Calculated properties

Within r2SCAN+rVV10, the reaction O-H* + SiH2I2 → O-SiH2I* + HI (first ligand exchange) on amorphous InGaZnO4 with 6.9 × 10¹⁴ OH groups/cm² (1.16 nm² cell) (remark: one patch of a glass that a learned potential made; the saddle covers only part of the step) is found to have a zero-point correction to the activation barrier (from an intermediate) of -0.12 eV and a zero-point correction to the transition-state energy (relative to the separated reactants) of 0.02 eV.